DFT results

formula & space group & case & functional & remark & result \\
\hline
Nb & Im-3m & Ag on Nb's site & DFT (r2SCAN) & not checked against measurements & heat of solution of Ag from bulk silver 0.50 eV \\
TiRu & Pm-3m & tantalum dopant on a titanium site, chemical potentials bounded by the elemental phases or spontaneous vacancy formation, competing compounds not considered & RPBE on r2SCAN geometries & not checked against measurements & Ta impurity formation energy in the Ru-rich limit, referenced to bulk Ta -0.93 eV; Ta impurity formation energy in the Ti-rich limit, referenced to bulk Ta 0.56 eV \\
tungsten mononitride & Pm-3m & interstitial chromium atom & DFT (r2SCAN) & not checked against measurements & heat of solution of Cr from bulk chromium -0.95 eV \\
amorphous Y2Si2O7 & - & one He atom, at one cell's lowest site, centred 2.57 Å from the nearest atom of the undisturbed glass, closest contact He to O 2.60 Å & r2SCAN+rVV10 & not checked against measurements; a learned potential made the glass & gas insertion energy E_ins (w.r.t. the free gas, negative for binding) 0.02 eV; ΔZPE of dissolution 0.03 eV \\